DFT results

[HSE06] Cu3AsSe4 (P-43m): theoretical band gap = 0.0 eV [experiment: Cu3AsSe4 (I-42m): band gap = 0.88 eV (298 K)]
[BEEF-vdW] orthorhombic LaIrPb₂ (Cmcm, No. 63): theoretical band gap = 0.0 eV
[HSE06] Nb6MnMg (Pm-3): theoretical band gap = 0.0 eV
[DD-RSH-CAM] cubic Cs₂PoI₆ (Fm3̄m, No. 225): theoretical band gap = 3.0 eV
[SCAN] cubic FeCo₃N (Pm3̄m, No. 221), uniaxial [110] strain of +2.4%: theoretical band gap = 0.0 eV
[PBEsol] cubic K₃TeF (Pm3̄m, No. 221): theoretical band gap = 2.5 eV
[PBEsol] FeSi (Pm-3m), +1.5% biaxial strain in the (111) plane: theoretical band gap = 0.0 eV [experiment: FeSi (cubic): band gap = 0.06 eV (approximate, at or below 100 K; gap disappears on warming)]
[DD-RSH-CAM] orthorhombic POI₃ (Pmn2₁, No. 31) (remark: doubtful: the differences between the cells may be largely numerical noise or rounding): theoretical band gap = 4.4 eV